[GGA-PBEsol] Rh₇Au₂ [#162]: E_f = 0.14 eV/atom